DFT results

Q: What does CCSD(T)//ωB97X-D3(BJ) give for the reaction AlH₃(NH₃)(g) → AlH₂(NH₃)(g) + H(g) (remark: not checked against measurements)?
A: The bond strength (BDE, 0 K) is 3.74 eV.

Task: estimate the PBE0-D3(BJ)//ωB97X-D3(BJ) result for the gas-phase dissociation WI3 → WI2 + I (remark: not checked against measurements).
Answer: bond strength (BDE, 0 K) 3.10 eV

Task: estimate the B2GP-PLYP-D3(BJ)//ωB97X-D3(BJ) result for the gas-phase dissociation BCl2(OtBu) → BCl(OtBu) + Cl (remark: not checked against measurements).
Answer: bond strength (BDE, 0 K) 4.99 eV

Task: estimate the B2GP-PLYP-D3(BJ)//ωB97X-D3(BJ) result for the gas-phase dissociation Ti(C5Me5)(OMe) → Ti(C5Me5) + OCH3 (remark: not checked against measurements; a ground state's spin is unsure).
Answer: bond strength (BDE, 0 K) 5.10 eV

Task: estimate the PBE0-D3(BJ)//ωB97X-D3(BJ) result for the removal of NH₂ from gaseous Mo(NH₂)₃ to leave Mo(NH₂)₂ (remark: not checked against measurements).
Answer: bond strength (BDE, 0 K) 3.52 eV

Task: estimate the B2GP-PLYP-D3(BJ)//ωB97X-D3(BJ) result for the gas-phase dissociation BMe(OtBu) → BMe + OtBu (remark: not checked against measurements).
Answer: bond strength (BDE, 0 K) 4.86 eV

Task: estimate the ωB97M-V//ωB97X-D3(BJ) result for the gas-phase dissociation WO(NMe2) → W(NMe2) + O (remark: not checked against measurements).
Answer: bond strength (BDE, 0 K) 7.14 eV

Q: What does ωB97M-V//ωB97X-D3(BJ) give for the gas-phase dissociation SnFBr2 → SnFBr + Br (remark: not checked against measurements)?
A: The bond strength (BDE, 0 K) is 1.21 eV.